| formula | system | functional | remark | result |
|---|---|---|---|---|
| N-on-O substitutional defect near the amorphous Al2O3/amorphous In3GaZn2O8 heterointerface | interface 1, depth 2.4 Å into a-In3GaZn2O8, CN(Ga) = 2, CN(Zn) = 1 | HSE | one site in one model; shallow levels aren't counted; includes a wider rearrangement of the stack; a more oxidized form may be more stable; its depth differs with its charge | thermodynamically stable charge state with EF at the valence band maximum of amorphous In3GaZn2O8 5 e; stable charge state at the CBM of amorphous In3GaZn2O8 -1 e |
| N on O's site near the interface of amorphous HfO2 on amorphous In3GaZn2O8 | 6.4 Å into the amorphous In3GaZn2O8 from interface 1 | r²SCAN | one site in one model; shallow levels aren't counted; includes a wider rearrangement of the stack; a more oxidized form may be more stable; its depth differs with its charge | thermodynamically stable charge state with EF at the valence band maximum of amorphous In3GaZn2O8 5 e |